Computed values

When the gas-phase reaction GaMeF2 → GaF2 + Me is calculated with PBE0-D3(BJ), the d(Ga-C) to the leaving ligand in the reactant is 1.922 Å, the total Wiberg-Mayer bond index to the leaving ligand is 0.91, the compliance-based force constant of the bond that breaks is 259 N/m, the QTAIM charge of the leaving ligand in the reactant is -0.29 e and the vertical electronic dissociation energy (unrelaxed fragments) is 363 kJ mol⁻¹. When the gas-phase reaction GaH2(iPr) → GaH2 + iPr is calculated with PBE0-D3(BJ), the d(Ga-C) to the leaving ligand in the reactant is 1.974 Å, the total Wiberg-Mayer bond index to the leaving ligand is 0.87, the compliance-based force constant of the bond that breaks is 217 N/m, the QTAIM charge of the leaving ligand in the reactant is -0.39 e and the vertical electronic dissociation energy (unrelaxed fragments) is 315 kJ mol⁻¹. When the gas-phase reaction GaMe2(CF3) → GaMe2 + CF3 is calculated with PBE0-D3(BJ), the d(Ga-C) to the leaving ligand in the reactant is 2.037 Å, the total Wiberg-Mayer bond index to the leaving ligand is 0.75, the compliance-based force constant of the bond that breaks is 191 N/m, the QTAIM charge of the leaving ligand in the reactant is -0.57 e and the vertical electronic dissociation energy (unrelaxed fragments) is 343 kJ mol⁻¹. When the gas-phase reaction GaMe2(OSiH3) → GaMe(OSiH3) + Me is calculated with PBE0-D3(BJ), the d(Ga-C) to the leaving ligand in the reactant is 1.947 Å, the total Wiberg-Mayer bond index to the leaving ligand is 0.88, the compliance-based force constant of the bond that breaks is 240 N/m, the QTAIM charge of the leaving ligand in the reactant is -0.39 e and the vertical electronic dissociation energy (unrelaxed fragments) is 354 kJ mol⁻¹. When the gas-phase reaction GaH2Ph → GaH2 + Ph is calculated with PBE0-D3(BJ), the d(Ga-C) to the leaving ligand in the reactant is 1.939 Å, the total Wiberg-Mayer bond index to the leaving ligand is 0.91, the compliance-based force constant of the bond that breaks is 255 N/m, the QTAIM charge of the leaving ligand in the reactant is -0.43 e and the vertical electronic dissociation energy (unrelaxed fragments) is 379 kJ mol⁻¹.